Computed values

clean (0001) face of Al₂O₃ in the alpha phase, surface Al atom (bonded to 3 O, and to F of the adsorbate; 0.3 Å above the adsorbate-free surface's top heavy atom; one of 3 alike) beside the adsorbed product of the step WF5* → WF4* + F* (earlier: WF6 dissociates at its bond to F), surface coverage 0.73 nm⁻² by r2SCAN ΔSCF on r2SCAN+rVV10 geometries (remark: its lab check passed, but had no case like this; its calibration, in a metal, may not carry over; the product may have lower forms) → Al 2p3/2 core ionization energy (relative to the vacuum level of the surface with no adsorbate, calibrated using one experimental peak) 79.43 eV